O-terminated TiN(111) with 1 ML O on the sites of the next N layer and H on 1/3 of the O atoms, reaction Ru(PhEt)(Et-chd) → C16H21Ru* + H* (by C-H scission; Ru(PhEt)(Et-chd) = (1-ethyl-1,4-cyclohexadiene)(ethylbenzene)ruthenium), 0.93 nm² cell, gas at 10 Pa | transition-state theory on optB88-vdW//r2SCAN+rVV10 (remark: r2SCAN+rVV10 missed its lab check on sticking probabilities; crowded by its periodic images; the product can fall back, so it assumes a further step that takes 1 s; with estimated vibrations) | log10 of the site-normalized net reaction rate in s⁻¹ at 150 °C, with competing channels neglected: -31.9 | log10 of the site-normalized net reaction rate in s⁻¹ at 250 °C, with competing channels neglected: -26.6 | log10 of the site-normalized net reaction rate in s⁻¹ at 350 °C, with competing channels neglected: -24.9 | log10 of the site-normalized net reaction rate in s⁻¹ at 450 °C, with competing channels neglected: -23.8
Mo(110)-(2×1)-O (0.5 ML, threefold hollow sites), MoO2Cl2 adsorbed, 1.12 nm² cell | r2SCAN+rVV10 (remark: a bond of the adsorbed molecule is much longer than in the gas) | closest Mo···Mo contact between the adsorbed molecule and the surface: 2.63 angstrom | shortest oxygen–molybdenum distance, from the molecule to the surface: 2.04 angstrom | shortest molybdenum–oxygen distance, from the molecule to the surface: 2.09 angstrom | maximum Mo-O bond elongation upon adsorption: 23 % | net molecular charge in the adsorbed state (Bader partitioning): -0.87 e
amorphous HfO₂ with 6.7 OH/nm², reaction O-H* + HfCl4 → O-HfCl3* + HCl at a full inhibitor layer of p-toluidine (bound by toluidine + OH* → C7H8N* + H2O; 4.2 per nm²), 1.19 nm² cell | rev-vdW-DF2//r2SCAN+rVV10 (remark: not checked against measurements; an unconfirmed saddle; one patch of a glass that a learned potential made; other bonds change too) | transition-state energy referenced to the reactants at infinite separation: 1.65 eV | E_a from the adsorbed state: 2.00 eV | ΔE_TS = E_TS(with inhibitor) − E_TS(without inhibitor), best site on each surface: 2.97 eV
Cu2O(100) with 5.6 bridging OH per nm² (a model of copper's native oxide), carrying the product of Mo(C6H6)2 → C12H11Mo* + H* (by C-H scission), H2 adsorbed, 1.43 nm² cell, gas at 10 Pa | transition-state theory on HSE06-D3(BJ)//r2SCAN+rVV10 (remark: not checked against measurements; the precursor's own reaction is doubtful) | log10 θ_mol,eq (fractional, non-reactive) at 250 °C: -7.6
bare Cu(111), reaction RuO4 → RuO3* + O* at a full inhibitor layer of butyl(dimethylamino)dimethylsilane (bound by SiMe2(nBu)(NMe2) → SiC8H20N* + ½ H2; 1.3 per nm²), 1.48 nm² cell | r2SCAN+rVV10 | Bader charge of the reacting Ru atom at the transition state: 1.48 e | Bader charge of the reacting O atom at the transition state: -1.03 e
clean tungsten (110) surface, reaction [C3H5O]* + Hf(NMe2)4 → NMe2* + [C3H5O]Hf(NMe2)3 (Hf(NMe2)4 = tetrakis(dimethylamido)hafnium) at a full inhibitor layer of acetone (bound by acetone → C3H5O* + ½ H2; 4.7 per nm²), 1.48 nm² cell, gas at 10 Pa | transition-state theory on optB88-vdW//r2SCAN+rVV10 (remark: not checked against measurements; with estimated vibrations) | log10 of the site-normalized net reaction rate in s⁻¹ at 150 °C, with competing channels neglected: -18.2 | log10 of the site-normalized net reaction rate in s⁻¹ at 250 °C, with competing channels neglected: -16.0 | log10 of the site-normalized net reaction rate in s⁻¹ at 350 °C, with competing channels neglected: -14.5
H-passivated Si(100)-2×1 with each dimer atom bonded to one H, reaction Mo(NtBu)2(NMe2)2 → MoC12H30N4(H)* (in which the surface's Si-H bond parts, with what it took from the surface in brackets; Mo(NtBu)2(NMe2)2 = bis(tert-butylimido)bis(dimethylamido)molybdenum), 2.36 nm² cell, gas at 10 Pa | transition-state theory on HSE06-D3(BJ)//r2SCAN+rVV10 (remark: r2SCAN+rVV10 missed its lab check on sticking probabilities; from a constrained structure, not a true saddle; with estimated vibrations) | log10 of the first-order rate constant for reaction of the adsorbed species, in s⁻¹, at 250 °C: 10.4
clean ruthenium (0001) surface, reaction [C4H8O3P]H* + RuO4 → [C4H8O3P]ORuO2(OH)* at a full inhibitor layer of butylphosphonic acid (bound by BuPO3H2 → PC4H10O3* + ½ H2; 5.7 per nm²), 1.57 nm² cell, gas at 10 Pa | transition-state theory on r2SCAN+rVV10 (remark: not checked against measurements; each molecule is taken to wait as the bound ion; the adsorbed precursor is ionized, so this holds only at about one per cell; the reference layer relaxed to a lower form; with estimated vibrations) | log10 of the site-normalized net reaction rate in s⁻¹ at 350 °C, with competing channels neglected: -2.3
amorphous SiO₂ with 4.1 OH/nm², reaction C8H11O2Si* + H2O → C8H12O3Si + H* at a full inhibitor layer of trimethoxy(phenyl)silane (bound by SiPh(OMe)3 + H* → SiC8H11O2* + CH4O; 2.1 per nm²), 1.45 nm² cell, gas at 10 Pa | transition-state theory on rev-vdW-DF2//r2SCAN+rVV10 (remark: r2SCAN+rVV10 missed its lab check on layers' densities and losses; a higher saddle may lie on the way; one patch of a glass that a learned potential made; the slab has a lower form) | k_B T² d ln k/dT for the reaction from the adsorbed state at 250 °C: 1.51 eV | log10 of the first-order rate constant for reaction of the adsorbed species, in s⁻¹, at 250 °C: -2.5 | lg(k_rev/s⁻¹), T = 250 °C: 2.8 | log10 of the reactive sticking probability at 250 °C: -13.5
bare cubic TaN(100), distorted, reaction aniline → C6H6N* + H* (by C-H scission, on the surface's metal atoms), 1.54 nm² cell | r2SCAN+rVV10 (remark: this method missed its lab check on barriers; a structure isn't fully relaxed; its electronic state is in doubt; the ideal slab's distortion is peculiar to this cell) | E_a from the adsorbed state: 1.31 eV | transition-state energy referenced to the reactants at infinite separation: -1.07 eV
clean iridium (111) surface, reaction C4H9S* → C4H8 + SH* at a full inhibitor layer of butanethiol (bound by BuSH → C4H9S* + ½ H2; 5.7 per nm²), 1.59 nm² cell | transition-state theory on rev-vdW-DF2//r2SCAN+rVV10 (remark: r2SCAN+rVV10 missed its lab check on layers' densities and losses; a structure isn't fully relaxed; the loss may only thin the layer; with estimated vibrations) | log10 of the site-normalized net reaction rate in s⁻¹ at 150 °C, with competing channels neglected: -4.4 | log10 of the site-normalized net reaction rate in s⁻¹ at 250 °C, with competing channels neglected: -1.0 | log10 of the site-normalized net reaction rate in s⁻¹ at 350 °C, with competing channels neglected: 1.2 | log10 of the site-normalized net reaction rate in s⁻¹ at 450 °C, with competing channels neglected: 2.9
amorphous Si₂N₂O (1.7 NH₂/nm², 3.4 OH/nm², 3.4 NH/nm²), reaction O-H* + Ru(dmbd)(CO)3 → O-Ru(CO)3(dmbd·H)* (Ru(dmbd)(CO)3 = tricarbonyl(2,3-dimethylbutadiene)ruthenium), 1.18 nm² cell | rev-vdW-DF2//r2SCAN+rVV10 (remark: r2SCAN+rVV10 missed its lab check on barriers; its edge-sharing tetrahedra may be unusually reactive; one patch of a glass that a learned potential made; the slab has a lower form) | E_a from the adsorbed state: 2.11 eV | transition-state energy referenced to the reactants at infinite separation: 1.41 eV
bare CoSi2(111), ending in a Si-Co-Si trilayer, Mo(CO)6 adsorbed, 1.10 nm² cell | rev-vdW-DF2//r2SCAN+rVV10 (remark: not checked against measurements; a lower, reacted state exists; includes a rearrangement of the surface; the adsorbed molecule has a nearly broken bond) | molecular adsorption energy, E(surface + molecule) − E(surface) − E(molecule): -0.45 eV
disordered RuO2 layer on Ru(0001), with 3.8 OH per nm² (a model of ruthenium's native oxide), bis(ethylcyclopentadienyl)ruthenium adsorbed on a full inhibitor layer of pyridine (bound by pyridine → pyridine*; 1.9 per nm²), less one molecule per cell,, 1.57 nm² cell, gas at 10 Pa | transition-state theory on optB88-vdW//r2SCAN+rVV10 (remark: not checked against measurements; its electronic state is in doubt; one patch of a glass that a learned potential made; with estimated vibrations) | log10 θ_mol,eq (fractional, non-reactive) at 250 °C: 0.0
H/Si₀.₅Ge₀.₅(100)-(2×1) (two H per dimer, one on each atom), reaction Si-H* + GeCl4 → Si-Cl* + GeHCl3, 1.22 nm² cell | optB88-vdW//r2SCAN+rVV10 (remark: not checked against measurements; one random arrangement of the alloy) | reaction energy with the products still adsorbed, referenced to the separated reactants: -0.80 eV | reaction energy to the fully separated products, referenced to the separated reactants: -0.44 eV | ΔE_des (gaseous product): 0.36 eV
model of the native oxide film on cobalt, wurtzite CoO(0001) with bridging OH at a surface density of 5.7 nm⁻², HfCl4 adsorbed on a full inhibitor layer of butanethiol (bound by BuSH + OH* → C4H9S* + H2O; 5.7 per nm²), less one molecule per cell,, 1.40 nm² cell, gas at 10 Pa | transition-state theory on r2SCAN+rVV10 (remark: not checked against measurements; with estimated vibrations) | log10 θ_mol,eq (fractional, non-reactive) at 250 °C: -4.3
hydroxylated (0001) surface of hexagonal La₂O₃ with 10.0 OH groups per nm², bis(ethylcyclopentadienyl)ruthenium adsorbed on a full inhibitor layer of butanethiol (bound by BuSH + OH* → C4H9S* + H2O; 5.8 per nm²), 1.20 nm² cell | r2SCAN+rVV10 (remark: not checked against measurements; crowded by its periodic images; the slab has a lower form; the surface has many forms, and lower ones may exist) | molecular adsorption energy, E(surface + molecule) − E(surface) − E(molecule): -0.58 eV
amorphous WO3 with 4.1 OH per nm² (a model of tungsten's native oxide), carrying the product of O-H* + Mo(cht)(CO)3 → O-Mo(CO)3(cht·H)*, reaction Mo(CO)3(cht·H)* + H2 → MoH(CO)3* + cht·H2, 1.46 nm² cell, gas at 10 Pa | transition-state theory on rev-vdW-DF2//r2SCAN+rVV10 (remark: not checked against measurements; a higher saddle may lie on the way; one patch of a glass that a learned potential made; other bonds change too; the precursor's own reaction is doubtful) | log10 of the site-normalized net reaction rate in s⁻¹ at 150 °C, with competing channels neglected: -11.2 | log10 of the site-normalized net reaction rate in s⁻¹ at 250 °C, with competing channels neglected: -8.6 | log10 of the site-normalized net reaction rate in s⁻¹ at 350 °C, with competing channels neglected: -6.8 | log10 of the site-normalized net reaction rate in s⁻¹ at 450 °C, with competing channels neglected: -5.5
AlN(0001), with NH2 on three in four of the top Al atoms and NH3 on the rest, carrying the product of RuCpEt(CO)2 → Ru(C5H5)Et(CO)* + CO, reaction Ru(C5H5)Et(CO)* + H2 → Ru(C5H5)Et(CO)(H2) (which leaves the surface, with the co-reactant's H-H bond parted), 1.00 nm² cell | rev-vdW-DF2//r2SCAN+rVV10 (remark: not checked against measurements; the polar slab has an unscreened field; the precursor's own reaction is doubtful) | E_a from the adsorbed state: 0.65 eV | transition-state energy referenced to the reactants at infinite separation: 0.56 eV | reaction energy with the products still adsorbed, referenced to the separated reactants: -0.45 eV | reaction energy to the fully separated products, referenced to the separated reactants: 0.02 eV | ΔE_des (gaseous product): 0.47 eV
amorphous MoO3 with 4.1 OH per nm² (a model of molybdenum's native oxide), carrying the product of Ru(PhEt)(Et-chd) → Ru(PhEt)* + Et-chd, reaction Ru(PhEt)* + H2 → RuH(PhEt·H)*, 1.46 nm² cell, gas at 10 Pa | transition-state theory on r2SCAN+rVV10 (remark: not checked against measurements; a lower path may exist; a structure isn't fully relaxed; an approximate top, which may be no true saddle; includes a rearrangement of the surface; its electronic state is in doubt; one patch of a glass that a learned potential made; the precursor's own reaction is doubtful; the product can fall back, so it assumes a further step that takes 1 s; with estimated vibrations) | log10 of the site-normalized net reaction rate in s⁻¹ at 150 °C, with competing channels neglected: -11.1 | log10 of the site-normalized net reaction rate in s⁻¹ at 250 °C, with competing channels neglected: -11.0 | log10 of the site-normalized net reaction rate in s⁻¹ at 350 °C, with competing channels neglected: -10.9 | log10 of the site-normalized net reaction rate in s⁻¹ at 450 °C, with competing channels neglected: -10.9